Mn4Ni5Sb4 (space group P-43m) / r2SCAN / largest site-resolved magnetic moment 3.89 μ_B / magnetization 0.94 T / absolute spin polarisation at the Fermi level 6 % / E(lowest non-FM order) − E(FM) 109 meV per magnetic atom
K2NaOsO6 (space group Fmm2) / r2SCAN / largest site-resolved magnetic moment 0.79 μ_B / magnetization 0.00 T / E(lowest non-FM order) − E(FM) -1 meV per magnetic atom